{"formula": "PtTe", "sg": "No. 166", "case": "neutral native platinum interstitial (Pt_i), 28-atom cell, Te-rich", "xc": "PET-OMat-S (machine-learned potential)", "formation energy [eV]": 1.4}
{"formula": "ordered Si2.5Ge0.5N4", "sg": "No. 6", "case": "neutral vacancy on the nitrogen sublattice (V_N) (site 5 of 8), 28-atom cell, from the pure elements", "xc": "PET-OMat-S (machine-learned potential)", "formation energy [eV]": 4.9}